First-principles data

compound, symmetry, theory, remark, "energy of mixing ΔE_mix (reference states: ScInAlN3 and ScInGaN3, both in space group Cm) [meV/atom]"
Sc2In2AlGaN6, Cm, DFT-PBE, doubtful: it includes the strain energy of another functional's geometry, 4.251